| formula | space group | system | measured | method | remark | result |
|---|---|---|---|---|---|---|
| Sn3Pb5O8 | I4mm | - | - | rSCAN | - | reflectance at 589 nm 22.58 %; refractive index at 589 nm 2.809; extinction coefficient at 589 nm 0.060; refractive index at 193 nm 1.549; extinction coefficient at 193 nm 1.304 |
| CN2OSe2 | P212121 | - | - | MS1 | doubtful: it includes the strain energy of another functional's geometry | energy of formation 0.5 eV per atom |
| Cd3 S2 Te2 Zn1 | #156 | - | - | Stillinger-Weber (force field) | - | lowest optical phonon at the zone centre (negative if imaginary) 44.00 cm⁻¹ |
| Hf1 Se4 Ti1 | #8 | - | - | BEEF-vdW | doubtful: it includes the strain energy of another functional's geometry | energy relative to the C2/m order -0.552 meV/atom |
| B1 C1 Ge2 Nb4 | #149 | - | - | r2SCAN | - | energy of formation -0.6 eV per atom |
| ZrSn3S7Te | P3m1 | - | - | r2SCAN+rVV10 | - | lattice constant a 3.712 Å; lattice constant c 24.32 Å; density 4.573 g/cm³; mean distance to the nearest neighbour 2.608 Å; shortest distance from Sn to its first shell of neighbours 2.582 Å; longest distance from Sn to its first shell of neighbours 2.594 Å |
| TaTiCoIn | P4mm | - | - | r2SCAN | - | density of states within about 0.2 eV of the Fermi level 0.627 states/eV per atom; mean Fermi velocity 3.069 10⁵ m/s; spin polarisation near the Fermi level 20.45 %; largest spin moment on one atom 1.178 μB |
| Hf3 S8 Zr1 | #47 | - | - | r2SCAN | - | density 6.124 g/cm³; mean distance to the nearest neighbour 2.654 Å; lattice constant a 4.541 Å; lattice constant b 6.226 Å; lattice constant c 8.471 Å; mean distance from the S site to its 4 nearest neighbours 2.692 Å |
| Ti3C2Si | P63/mmc | +0.75% shear strain between [11-20] and [0001] | - | TASK | - | density of states within about 0.4 eV of the Fermi level 0.290 states/eV per atom |
| Cu2 O3 Sr1 | #59 | uniaxial strain ε = -1% along [001] | - | r2SCAN | - | density of states within about 0.4 eV of the Fermi level 0.293 states/eV per atom |
| Sr2MgPb3 | Cm | - | - | HSE06 | - | energy of formation -0.5 eV per atom |
| Al1 Nb1 W2 | #141 | - | - | r2SCAN+SOC | - | energy of formation 0.1 eV per atom |
| Fe1 Ni3 | #139 | lattice parameters set to FePd3 values | unstrained Fe1 Ni3 (Cu3Au type, Pm-3m): saturation moment per atom 1.2 μB (ordered, approximate) | HSE06 | - | net moment 1.5 μB per atom |
| Cr2 Ir1 O8 Sb1 | #65 | uniaxial strain ε = -0.75% along [001] | - | PBEsol | - | net moment 0.3 μB per atom |
| Ag1 Hf1 S4 Sc1 | #74 | uniaxial strain ε = -3% along [010] | - | HSE06 | - | theoretical smallest direct gap 1.690 eV; energy relative to the unstrained cell 4.330 meV/atom; uniaxial stress, positive in tension -2.056 GPa |
| Ag2 Sb1 Se4 Sn1 | #10 | - | - | PET-OMat-S (machine-learned potential) | - | bulk modulus 57 GPa |
| Pb2CdSn2S5 | R3m | - | - | SevenNet-0 (machine-learned potential) | - | energy of formation -0.5 eV per atom |
| Al1 C2 V5 | #71 | - | - | PBEsol | - | density of states within about 0.2 eV of the Fermi level 0.559 states/eV per atom; shear modulus (Hill average) 106.6 GPa; Young's modulus (Hill average) 276.2 GPa; Poisson's ratio (Hill average) 0.296; longitudinal speed of sound in a polycrystal 8.069 km/s; transverse speed of sound in a polycrystal 4.345 km/s |
| Hg4 Mg2 S1 Se4 Te1 | #8 | - | - | PBEsol | - | mean distance from the Hg site to its 4 nearest neighbours 2.668 Å |
| Sc4CoRh5Sn4 | Pm | - | - | BEEF-vdW | doubtful: the average over energy may be far from the value at the Fermi level itself, and can even change the other way | density of states within about 0.4 eV of the Fermi level 0.481 states/eV per atom |
| Mg6Zn3HgS2Te8 | Cm | -1% biaxial strain in the (100) plane | - | PBEsol | - | energy relative to the unstrained cell 1.369 meV/atom; mean in-plane stress, positive in tension -0.748 GPa |
| Fe2Pd3Pt2Ni | Pmm2 | - | - | r2SCAN | - | spin polarisation near the Fermi level -51.76 %; largest spin moment on one atom 3.235 μB |
| Cr1 Ir3 | #194 | uniaxial strain ∥ [0001]: +2.25%, transverse dimensions constant | - | PBEsol | - | net moment 0.2 μB per atom |
| Au6 Rb2 Si1 Sn1 | #160 | - | - | HSE06 | doubtful: it includes the strain energy of another functional's geometry | energy of formation -0.2 eV per atom |